DFT results

[PBEsol ΔSCF on r²SCAN+rVV10 geometries] clean Ru(0001), surface Ru atom (bonded to H and 9 Ru, and to C of the adsorbate; level with the adsorbate-free surface's top heavy atom; one of 2 alike) beside intact adsorbed MgCp2, coverage 0.99 per nm² (remark: its lab check passed, but had no case like this; partly dissociated, with a bond stretched by over 18%): core-level Ru 3d5/2 binding energy (from the Fermi level, calibrated to one measured line) = 279.74 eV, core-level Ru 3d5/2 binding-energy shift (relative to the substrate's own line) = -0.26 eV